First-principles data

CdInTeSe in P4/mmm by PBE+rVV10L => density of states within about 0.2 eV of the Fermi level 0.220 states/eV per atom, mean Fermi velocity 11.50 10⁵ m/s